Simulation summary

* 6-atom Pd cluster adsorbed on Si(111) whose top Si atoms each carry one CH₃, lowest form found, unreacted with the surface: rev-vdW-DF2 (remark: the same calculation in r2SCAN+rVV10 missed its lab check; may include a change of the surface itself; an atom lies within the surface; rests on an intact structure that is metastable against reacting with the surface) E/atom above the bulk metal 1.82 eV, E_bind per atom, free-atom reference (positive = stable) 2.20 eV, energy to split into supported clusters of 3 and 3 atoms 3.00 eV